Calculated properties

NiMgO₂ (R3̄m, #166), temperature: 300 by r2SCAN+U → share of the heat-carrying phonons' scattering that is by four-phonon collisions at 300 K by the Boltzmann equation in r2SCAN+U 6.0 %, free path beyond which half of the heat is carried at 300 K by the Boltzmann equation in r2SCAN+U 46.9 nm, rise in the lattice thermal conductivity in r2SCAN+U at 300 K with one isotope of each element 6.1 %
PtCuO₂ (Pmna, #53), temperature: 300 by r2SCAN+U → share of the heat-carrying phonons' scattering that is by four-phonon collisions at 300 K by the Boltzmann equation in r2SCAN+U 14.0 %, free path beyond which half of the heat is carried at 300 K by the Boltzmann equation in r2SCAN+U 193.4 nm, rise in the lattice thermal conductivity in r2SCAN+U at 300 K with one isotope of each element 2.3 %
NiMg₃O₄ (Pm3̄m, #221), temperature: 300 by r2SCAN+U → share of the heat-carrying phonons' scattering that is by four-phonon collisions at 300 K by the Boltzmann equation in r2SCAN+U 6.0 %, free path beyond which half of the heat is carried at 300 K by the Boltzmann equation in r2SCAN+U 204.6 nm
FeSbO4 (Cmmm), temperature: 300, grain: 20 by r2SCAN+U → share of the heat-carrying phonons' scattering that is by four-phonon collisions at 300 K by the Boltzmann equation in r2SCAN+U 3.9 %, free path beyond which half of the heat is carried at 300 K by the Boltzmann equation in r2SCAN+U 60.4 nm
Pt₂Ni₂ZnCdO₈ (C222₁, #20), temperature: 300, grain: 50 by r2SCAN+U → share of the heat-carrying phonons' scattering that is by four-phonon collisions at 300 K by the Boltzmann equation in r2SCAN+U 3.5 %, free path beyond which half of the heat is carried at 300 K by the Boltzmann equation in r2SCAN+U 172.0 nm, share of the lattice thermal conductivity in r2SCAN+U at 300 K that is left in grains of 50 nm 31 %
Fe2Al2As2O9 (Pbam), temperature: 300 by r2SCAN+U → share of the heat-carrying phonons' scattering that is by four-phonon collisions at 300 K by the Boltzmann equation in r2SCAN+U 7.0 %, free path beyond which half of the heat is carried at 300 K by the Boltzmann equation in r2SCAN+U 88.6 nm
NiSiO₃ (R3̄, #148), temperature: 300, grain: 20 by r2SCAN+U → share of the heat-carrying phonons' scattering that is by four-phonon collisions at 300 K by the Boltzmann equation in r2SCAN+U 2.7 %, free path beyond which half of the heat is carried at 300 K by the Boltzmann equation in r2SCAN+U 72.1 nm
KCuO2 (Immm) by r2SCAN+U → share of the heat-carrying phonons' scattering that is by four-phonon collisions at 300 K by the Boltzmann equation in r2SCAN+U 13.8 %